{"formula": "CaCsI₆La", "sg": "P312, #149", "xc": "LDA", "remark": "doubtful: it relaxed to a cell whose proportions differ from the given one's by over 8%", "hole mass (harmonic mean over directions) [m_e]": 1.462, "shear modulus (Hill average) [GPa]": 3.41, "Young's modulus (Hill average) [GPa]": 9.46, "elastic constant C11 [GPa]": 23.75, "elastic constant C12 [GPa]": 14.76}
{"formula": "F₂IK", "sg": "P6₃/mmc, #194", "xc": "PBEsol", "hole mass (harmonic mean over directions) [m_e]": 1.169, "elastic constant C11 [GPa]": 24.93, "elastic constant C12 [GPa]": 10.58, "elastic constant C13 [GPa]": 13.72, "elastic constant C33 [GPa]": 29.94}